Within r²SCAN, the Σ15 (5-12)[11-2] symmetric tilt grain boundary in fcc Rh is found to have a min. Rh-Rh interatomic distance, d_min of 2.33 Å.